Computed values

monoclinic Sr3B2S6 in C2/c, F replacing S, Wyckoff site 8f, x = 0.22, y = 0.31, z = 0.78; r2SCAN with HSE06 band edges; E_ZPL (hole capture, initial charge 0) 2.40 eV; relaxation energy E_rel (hole capture, initial charge 0) 1.51 eV; peak emission energy Eem for hole capture at charge 0 (if radiative) 0.89 eV; 300 K emission peak width (FWHM) for capture of a VBM hole by the 0 charge state 0.78 eV
monoclinic InSbO4 in P2_1/c, N replacing O, on the 4e position, fractional coordinates 0.36, 0.71, 0.67; r2SCAN with HSE06 band edges (remark: further charges may be stable); E_ZPL (hole capture, initial charge -1) 2.32 eV; relaxation energy E_rel (hole capture, initial charge -1) 0.97 eV; average phonon energy ⟨ħω⟩ for hole trapping at a defect of charge -1 49 meV; lower bound on the Huang–Rhys factor S for hole capture in charge state -1 19.7; classical hole capture barrier (q = -1) 0.47 eV; peak emission energy Eem for hole capture at charge -1 (if radiative) 1.35 eV
tetragonal ordered Mg0.25Cd0.75Te in I-42m, antisite Cd on the Te sublattice; r2SCAN+rVV10 with HSE06 band edges (remark: further charges may be stable); E_ZPL (hole capture, initial charge 0) 1.01 eV; relaxation energy E_rel (hole capture, initial charge 0) 0.52 eV; average phonon energy ⟨ħω⟩ for hole trapping at a defect of charge 0 11 meV; lower bound on the Huang–Rhys factor S for hole capture in charge state 0 45.4; classical hole capture barrier (q = 0) 0.12 eV; peak emission energy Eem for hole capture at charge 0 (if radiative) 0.49 eV
beta-Si3N4, Ag replacing Si; r2SCAN with HSE06 band edges; E_ZPL (hole capture, initial charge -3) 3.43 eV; relaxation energy E_rel (hole capture, initial charge -3) 0.72 eV; average phonon energy ⟨ħω⟩ for hole trapping at a defect of charge -3 78 meV; lower bound on the Huang–Rhys factor S for hole capture in charge state -3 9.1; classical hole capture barrier (q = -3) 2.57 eV; peak emission energy Eem for hole capture at charge -3 (if radiative) 2.71 eV
Ga2S3 in Imm2, Zn on Ga's site; r2SCAN with HSE06 band edges (remark: further charges may be stable); no-phonon line energy for electron trapping by the defect in charge state 0 1.76 eV; Franck–Condon relaxation energy on electron trapping by the 0 charge state 0.58 eV; ⟨ħω⟩ (e⁻ capture, initial q = 0) 29 meV; lower bound to the Huang-Rhys S factor for electron capture at a centre in charge state 0 19.9; classical barrier for electron capture by multiphonon emission at a center of charge 0 0.60 eV; emission peak energy for radiative electron capture in charge state 0 1.18 eV
triclinic Cd2B2O5 in P-1, Li replacing Cd, atomic position 2i: 0.23, 0.35, 0.09; r2SCAN with HSE06 band edges (remark: further charges may be stable); no-phonon line energy for electron trapping by the defect in charge state 0 2.94 eV; Franck–Condon relaxation energy on electron trapping by the 0 charge state 1.25 eV; ⟨ħω⟩ (e⁻ capture, initial q = 0) 89 meV; classical barrier for electron capture by multiphonon emission at a center of charge 0 0.58 eV; emission peak energy for radiative electron capture in charge state 0 1.70 eV; PL band width W(300 K) for electron capture by the 0 state 0.81 eV
YAP (YAlO3), antisite Y on the Al sublattice; r2SCAN with HSE06 band edges (remark: further charges may be stable); no-phonon line energy for electron trapping by the defect in charge state +1 6.46 eV; Franck–Condon relaxation energy on electron trapping by the +1 charge state 1.38 eV; ⟨ħω⟩ (e⁻ capture, initial q = +1) 70 meV; lower bound to the Huang-Rhys S factor for electron capture at a centre in charge state +1 19.6; classical barrier for electron capture by multiphonon emission at a center of charge +1 4.68 eV; emission peak energy for radiative electron capture in charge state +1 5.08 eV
monoclinic SiSeS in C2/m, P replacing Si; r2SCAN+rVV10 with HSE06 band edges; no-phonon line energy for electron trapping by the defect in charge state +1 1.62 eV; Franck–Condon relaxation energy on electron trapping by the +1 charge state 0.45 eV; ⟨ħω⟩ (e⁻ capture, initial q = +1) 35 meV; lower bound to the Huang-Rhys S factor for electron capture at a centre in charge state +1 12.8; classical barrier for electron capture by multiphonon emission at a center of charge +1 0.77 eV; emission peak energy for radiative electron capture in charge state +1 1.17 eV
monoclinic AlNbO4, F replacing O, atomic position 4i: 0.14, 0, 0.03; r2SCAN with HSE06 band edges; E_ZPL (hole capture, initial charge 0) 4.01 eV; relaxation energy E_rel (hole capture, initial charge 0) 0.64 eV; average phonon energy ⟨ħω⟩ for hole trapping at a defect of charge 0 98 meV; lower bound on the Huang–Rhys factor S for hole capture in charge state 0 6.5; classical hole capture barrier (q = 0) 4.39 eV; peak emission energy Eem for hole capture at charge 0 (if radiative) 3.36 eV
tetragonal ThNI in P4/nmm, antisite N on the I sublattice; r2SCAN+rVV10 with HSE06 band edges; E_ZPL (hole capture, initial charge -2) 1.96 eV; relaxation energy E_rel (hole capture, initial charge -2) 0.76 eV; average phonon energy ⟨ħω⟩ for hole trapping at a defect of charge -2 45 meV; lower bound on the Huang–Rhys factor S for hole capture in charge state -2 17.1; classical hole capture barrier (q = -2) 0.47 eV; peak emission energy Eem for hole capture at charge -2 (if radiative) 1.20 eV
triclinic K3AlP2 in P-1, antisite Al on the P sublattice, atomic position 2i: 0.5, 0.83, 0.32; r2SCAN+rVV10 with HSE06 band edges; E_ZPL (hole capture, initial charge -1) 0.81 eV; relaxation energy E_rel (hole capture, initial charge -1) 0.30 eV; average phonon energy ⟨ħω⟩ for hole trapping at a defect of charge -1 30 meV; lower bound on the Huang–Rhys factor S for hole capture in charge state -1 10.0; classical hole capture barrier (q = -1) 0.21 eV; peak emission energy Eem for hole capture at charge -1 (if radiative) 0.51 eV
orthorhombic ordered Hg0.5Cd0.5Te in Pmn2_1, interstitial Cd; r2SCAN+rVV10 with HSE06 band edges (remark: further charges may be stable); E_ZPL (hole capture, initial charge +1) 0.45 eV; relaxation energy E_rel (hole capture, initial charge +1) 0.04 eV; peak emission energy Eem for hole capture at charge +1 (if radiative) 0.41 eV; 300 K emission peak width (FWHM) for capture of a VBM hole by the +1 charge state 0.11 eV
La4Zr3O12 in P1, Al on Zr's site, site 1a at 0.72 0.41 0.88; r2SCAN with HSE06 band edges; no-phonon line energy for electron trapping by the defect in charge state 0 4.11 eV; Franck–Condon relaxation energy on electron trapping by the 0 charge state 1.37 eV; ⟨ħω⟩ (e⁻ capture, initial q = 0) 59 meV; lower bound to the Huang-Rhys S factor for electron capture at a centre in charge state 0 23.0; classical barrier for electron capture by multiphonon emission at a center of charge 0 1.37 eV; emission peak energy for radiative electron capture in charge state 0 2.74 eV
trigonal YAlTeO6 in P-31c, antisite Te on the Al sublattice; r2SCAN with HSE06 band edges (remark: further charges may be stable); E_ZPL (hole capture, initial charge +2) 2.92 eV; relaxation energy E_rel (hole capture, initial charge +2) 1.65 eV; average phonon energy ⟨ħω⟩ for hole trapping at a defect of charge +2 71 meV; lower bound on the Huang–Rhys factor S for hole capture in charge state +2 23.3; classical hole capture barrier (q = +2) 0.24 eV; peak emission energy Eem for hole capture at charge +2 (if radiative) 1.27 eV
hexagonal La3ZnAlS7 in P6_3, Mg replacing Al; r2SCAN with HSE06 band edges; no-phonon line energy for electron trapping by the defect in charge state 0 2.82 eV; Franck–Condon relaxation energy on electron trapping by the 0 charge state 0.54 eV; ⟨ħω⟩ (e⁻ capture, initial q = 0) 29 meV; lower bound to the Huang-Rhys S factor for electron capture at a centre in charge state 0 18.6; classical barrier for electron capture by multiphonon emission at a center of charge 0 2.40 eV; emission peak energy for radiative electron capture in charge state 0 2.28 eV
triclinic BiZn2VO6 in P-1, Sn replacing Bi; r2SCAN with HSE06 band edges (remark: further charges may be stable); E_ZPL (hole capture, initial charge -1) 2.27 eV; relaxation energy E_rel (hole capture, initial charge -1) 0.76 eV; average phonon energy ⟨ħω⟩ for hole trapping at a defect of charge -1 51 meV; lower bound on the Huang–Rhys factor S for hole capture in charge state -1 14.9; classical hole capture barrier (q = -1) 0.74 eV; peak emission energy Eem for hole capture at charge -1 (if radiative) 1.50 eV